First-principles data

At the DFT (r2SCAN) level, Rh incorporated on the Zn sublattice in Zn₇MgSe₈ (F4̄3m) (chemically ordered alloy, 4b site, 4 Se neighbors, mean bond length 2.47 Å) shows a rhodium Bader net charge at a total defect charge of +2 of 0.41 e, a rhodium Bader net charge at a total defect charge of +1 of 0.43 e, a rhodium Bader net charge at a total defect charge of 0 of 0.44 e and a rhodium Bader net charge at a total defect charge of -1 of 0.25 e.